Calculated properties

Compound  Symmetry  System  Functional  Calculated smallest valence-to-conduction band separation at the same k-point [eV]  measured
hexagonal GaInO3  P63/mmc  at the r2SCAN geometry  QSGW with the vertex  4.95  GaInO3 (β-Ga2O3 type, C2/m): band gap = 3.3 eV (approximate)
Na2ZnSn2S6  Fdd2  on the r2SCAN+rVV10 structure  GLLB-SC  3.45  band gap = 2.71 eV (orthorhombic)